{"compound": "AlBP2", "space_group": "P-4m2", "method": "DFT-LDA", "K0 [GPa]": 120}